[DFT-HSE06] monoclinic HfO2 (space group P21/c), Ba on Hf's site next to Ta on Hf's site, charge -2, spin 1/2, about C1 symmetry, nucleus: O with 1 Hf at 1.99 Å, 1 Ta at 1.99 Å and 1 Ba at 2.55 Å, 1.99 Å from the atom with the most spin: ¹⁷O principal hyperfine coupling constant (smallest in magnitude) = -2.42 MHz, intermediate-magnitude principal value of the ¹⁷O hyperfine tensor = 8.68 MHz, oxygen-17 hyperfine interaction tensor eigenvalue farthest from zero = 10.1 MHz, core spin-polarisation contribution to A_iso(¹⁷O) = 0.83 MHz
[DFT-HSE06] corundum (alumina), H_i-Zn_Al pair, charge +2, spin 1, about C1 symmetry, nucleus: O with 4 Al at 1.88 to 2.03 Å, 4.46 Å from the atom with the most spin: ¹⁷O principal hyperfine coupling constant (smallest in magnitude) = 1.81 MHz, intermediate-magnitude principal value of the ¹⁷O hyperfine tensor = 2.01 MHz, oxygen-17 hyperfine interaction tensor eigenvalue farthest from zero = -41.4 MHz, core spin-polarisation contribution to A_iso(¹⁷O) = 12.1 MHz
[DFT-HSE06] cubic yttrium oxide (space group Ia-3), Hf_Y-Ca_Y pair, charge -1, spin 1/2, on the Y site with 6 O at a mean 2.28 Å and the Y site with 6 O at a mean 2.28 Å, about C1 symmetry, nucleus: O with 4 Y at 2.21 to 2.28 Å, 4.16 Å from the atom with the most spin: ¹⁷O principal hyperfine coupling constant (smallest in magnitude) = -10.9 MHz, intermediate-magnitude principal value of the ¹⁷O hyperfine tensor = -11.3 MHz, oxygen-17 hyperfine interaction tensor eigenvalue farthest from zero = -20.8 MHz, core spin-polarisation contribution to A_iso(¹⁷O) = 1.99 MHz
[DFT-HSE06] monoclinic ZrO2 (space group P21/c), Ir on Zr's site, charge +2, spin 3/2, about C1 symmetry, nucleus: O with 1 Ir at 1.93 Å and 2 Zr at 2.14 Å, 1.93 Å from the atom with the most spin: ¹⁷O principal hyperfine coupling constant (smallest in magnitude) = -1.57 MHz, intermediate-magnitude principal value of the ¹⁷O hyperfine tensor = 3.80 MHz, oxygen-17 hyperfine interaction tensor eigenvalue farthest from zero = -15.4 MHz, core spin-polarisation contribution to A_iso(¹⁷O) = 5.10 MHz